First-principles data

compound; symmetry; theory; result
SnGa3Pt2Sc2; Cm; r²SCAN; elastic modulus c46 0.0 GPa
high-pressure delta-vanadia; -; r²SCAN; elastic modulus c46 8.9 GPa
ZrCo2Ge2; I4/mmm; r²SCAN; "elastic modulus c11 236 GPa; elastic modulus c12 97.2 GPa; elastic modulus c13 124 GPa; elastic modulus c33 262 GPa; elastic modulus c44 84.1 GPa; elastic modulus c66 91.0 GPa"
Cu2Au4Zn3; C2/m; r²SCAN; "elastic modulus c44 34.8 GPa; elastic modulus c55 34.7 GPa; elastic modulus c66 49.3 GPa; elastic modulus c15 5.6 GPa; elastic modulus c25 -8.6 GPa; elastic modulus c35 -2.6 GPa"
PtCuAgIn; F-43m; r²SCAN; "elastic modulus c11 143 GPa; elastic modulus c12 145 GPa; elastic modulus c44 61.8 GPa"
GaY2SbO7; Imma; r²SCAN; "elastic modulus c11 334 GPa; elastic modulus c12 134 GPa; elastic modulus c13 123 GPa; elastic modulus c22 329 GPa; elastic modulus c23 104 GPa; elastic modulus c33 342 GPa"
ScNiAu2; I-4m2; r²SCAN; "elastic modulus c11 193 GPa; elastic modulus c12 141 GPa; elastic modulus c13 115 GPa; elastic modulus c33 222 GPa; elastic modulus c44 72.2 GPa; elastic modulus c66 81.7 GPa"
CeKSiS4; P21; r²SCAN+rVV10; "elastic modulus c44 11.2 GPa; elastic modulus c55 15.3 GPa; elastic modulus c66 14.8 GPa; elastic modulus c15 -10.7 GPa; elastic modulus c25 0.9 GPa; elastic modulus c35 0.3 GPa"
La6AsTe3S2; C2/m; r²SCAN+rVV10; "elastic modulus c11 115 GPa; elastic modulus c12 35.7 GPa; elastic modulus c13 53.2 GPa; elastic modulus c22 115 GPa; elastic modulus c23 53.5 GPa; elastic modulus c33 102 GPa"
ScMnNiP2; I-4m2; r²SCAN; "elastic modulus c11 233 GPa; elastic modulus c12 75.0 GPa; elastic modulus c13 93.1 GPa; elastic modulus c33 216 GPa; elastic modulus c44 53.3 GPa; elastic modulus c66 69.8 GPa"
LiMg(SO4)F; P-1; r²SCAN; "elastic modulus c11 145 GPa; elastic modulus c12 41.7 GPa; elastic modulus c13 34.6 GPa; elastic modulus c22 127 GPa; elastic modulus c23 41.7 GPa; elastic modulus c33 103 GPa"
La4SbAsS2; P2/m; r²SCAN+rVV10; "elastic modulus c44 59.8 GPa; elastic modulus c55 59.3 GPa; elastic modulus c66 44.2 GPa; elastic modulus c15 -25.4 GPa; elastic modulus c25 22.5 GPa; elastic modulus c35 0.3 GPa"